{"formula": "InScGaY2N5", "sg": "Cm", "xc": "HISS", "computed smallest direct gap [eV]": 3.628}